DFT results

| crystal | symmetry | theory | result |
|---|---|---|---|
| Cs3Rb2CeF9 | P-3m1 | HSE06 | calculated smallest direct band-gap energy Eg,dir 3.81 eV; calculated band gap with SOC 3.73 eV |
| ZrPt7 | I4/mmm | r2SCAN | shortest Pt–Pt distance 2.79 Å; first-neighbor distance r(Zr–Pt) 2.81 Å |
| CaMnO2 | R-3m | r²SCAN+U | EFG tensor eigenvalue Vzz for Ca -0.96 ×10²¹ V/m²; Ca quadrupolar asymmetry parameter ηQ 0.01; Ca quadrupolar coupling magnitude 0.945 MHz; highest-frequency Ca NQR line 0.203 MHz; EFG tensor eigenvalue Vzz for Mn 1.16 ×10²¹ V/m²; Mn quadrupolar asymmetry parameter ηQ 0.13 |
| SrAg5In2 | Immm | r2SCAN | real permittivity ε′ at 633 nm -18; Im(ε) at 633 nm 12 |